First-principles data

| compound | space group | case | theory | remark | result |
|---|---|---|---|---|---|
| Ti5In4Al | P4/mmm | - | GGA-PBEsol | - | DOS near EF (about ±0.2 eV) 0.871 states/eV per atom; arithmetic mean of the Voigt and Reuss shear moduli 64.15 GPa; polycrystalline Young's modulus (Hill) 161.5 GPa; C11 199.7 GPa; C12 54.75 GPa; C13 82.99 GPa |
| zinc indium selenide (ZnIn2Se4) | P-42m | neutral vacancy on the Se sublattice, 28 atoms per supercell | r2SCAN meta-GGA | - | average outward movement of the atoms coordinating the defect site -0.106 Å; max. displacement of host atoms 0.575 Å |
| (10-11)-oriented YCr2O6 surface | P-31m | film thickness 12.7 Å | GGA-PBEsol | - | surface energy 0.6 J/m2 |
| HfZr3N4 | P4/mmm | - | GGA-PBEsol | - | formation energy from the elements -1.9 eV/atom |
| ScIr2Ga7 | Fmmm | - | r2SCAN meta-GGA | - | DOS near EF (about ±0.4 eV) 0.401 states/eV per atom |
| (010)-oriented MnCo3Ga2 surface | Cmmm | film thickness 17.8 Å | GGA-PBEsol | - | surface energy 1.7 J/m2 |
| Ga2AlN2As | Pm | neutral As-on-Ga antisite (site 1 of 4), 24-atom cell | AM05 | - | DOS near EF (about ±0.4 eV) 0.081 states/eV per atom |
| Zn4Si3GeO12 | P-1 | - | GGA-PBEsol | - | hole effective mass (harmonic mean over directions) 2.194 m0; arithmetic mean of the Voigt and Reuss shear moduli 134.6 GPa; polycrystalline Young's modulus (Hill) 342.5 GPa; highest Γ-point phonon frequency of the simulation cell 793.1 1/cm; energy relative to the composition-weighted average of ZnGeO3 and ZnSiO3 in their Pnma forms 5.565 meV/atom; Hill-averaged Poisson ratio 0.272 |
| antiperovskite Sm3AlC | - | substitutional Sn on the Al site, 1 out of 8 | GGA-PBEsol | - | lattice parameter a 4.942 Å; doped-site bond distance d_avg, averaged over the 12 nearest neighbours 3.497 Å; per-atom volume change ΔV/V0 0.178 % |
| NiCu4 | - | (110) film, about 8 Å thick ({210} on the underlying cubic axes), with Ru for the outermost Cu | HSE06 hybrid DFT | - | work function Φ 4.0 eV |
| Li4ZnCdGe2S8 | Amm2 | - | r2SCAN meta-GGA | - | CBM effective mass 0.32 m0 |
| In2Ga4PAs5 | P3m1 | Pb substituting for In (next to 1 As and 3 P), 1 in 8 | DFT-LDA | doubtful | net magnetic moment of the simulation cell (spin only) 0.337 Bohr magnetons; largest local spin magnetic moment μ_spin 0.037 Bohr magnetons |
| NbCrN | P4/nmm | (101) surface, 5.5 Å film | HSE06 hybrid DFT | doubtful: it includes the strain energy of another functional's geometry | surface energy 3.8 J/m2 |
| YAlN2 | P4/mmm | - | WC | doubtful: it includes the strain energy of another functional's geometry | energy relative to the composition-weighted average of YN and AlN in their Fm-3m forms 454.5 meV/atom |
| Li4Ba2AsP3 | Amm2 | - | PET-OMAD-S (machine-learned potential) | - | transverse sound velocity vt of the polycrystalline aggregate 3.166 km/s; Debye temperature from elastic constants 382.1 K |
| Ca2MgZnBi4 | C2 | substitutional Ga on the Zn site, 1 out of 4 | HSE06 hybrid DFT | - | DOS near EF (about ±0.4 eV) 0.185 states/eV per atom |
| Ta4FeRh | - | (101) film, about 8 Å thick | SG4 | - | DOS near EF (about ±0.2 eV) 1.143 states/eV per atom |
| MoFeGa | P-62m | - | r2SCAN meta-GGA | doubtful: the average over energy may be far from the value at the Fermi level itself, and can even change the other way | DOS near EF (about ±0.4 eV) 0.524 states/eV per atom |
| Ta4CuTe4Se4 | I-4m2 | substitutional Nb on the Ta site, 1 out of 8 | r2SCAN meta-GGA | - | substitutional energy -0.3 eV |
| InGa7Al2As2Sb8 | Pm | - | GGA-PBEsol | - | energy relative to the composition-weighted average of In4AlAsSb4 and Ga4AlAsSb4 in their R3m forms 7.743 meV/atom |
| epsilon-indium monoselenide | P-6m2 | - | rev-vdW-DF2 | - | atomic volume 30 Å³ per atom |
| MgV2O4 | I41/amd | Ta substituting for V, 1 in 8 | r²SCAN+D3(BJ)-ATM | - | DOS near EF (about ±0.4 eV) 0.314 states/eV per atom; electron spin polarization in an energy window around EF 21.87 %; net magnetic moment of the simulation cell (spin only) 2.538 Bohr magnetons; largest local spin magnetic moment μ_spin 2.010 Bohr magnetons |
| (001)-oriented Ca2AgGaN surface | P2_1/m | film thickness 22.1 Å | r2SCAN meta-GGA | - | work function Φ 2.5 eV |
| Sn3Si5C3Ge5 | Pm | substitutional Bi on the Ge site (site 1 of 5), 1 out of 10 | HSE06 hybrid DFT | - | DOS near EF (about ±0.4 eV) 0.111 states/eV per atom |
| (11-20)-oriented In3AlAs2Sb2 surface | P3m1 | film thickness 6.6 Å | HISS+SOC | - | ionization potential (IP) 5.5 eV |
| ScPdAuCu | I-4m2 | substitutional Ag on the Pd site, 1 out of 8 | HSE06 hybrid DFT | - | substitutional energy 1.5 eV |
| (001)-oriented Ba3Si2As4 surface | C2/c | film thickness 12.9 Å | HSE06 hybrid DFT | - | surface energy 0.4 J/m2 |
| Cu2SnBr6 | R-3 | sheet, 3-layer stack | rVV10 | - | energy of cleavage 0.3 J/m2 |
| Pb3CdS2Se2 | R-3m | - | PET-OMat-S (machine-learned potential) | - | bulk modulus B 52 GPa |
| Pt3Cu5 | Cmmm | substitutional Zn on the Cu site (site 1 of 3), 1 out of 20 | HSE06 hybrid DFT | - | DOS near EF (about ±0.4 eV) 0.351 states/eV per atom |
| Cs2Pt3Te4 | Fmmm | - | GGA-PBEsol | without LO-TO splitting | highest phonon wavenumber at q = 0 (without LO–TO splitting) 193 1/cm |
| Ta4Ir5Zn | P4/mmm | - | BEEF-vdW | - | DOS near EF (about ±0.4 eV) 0.723 states/eV per atom |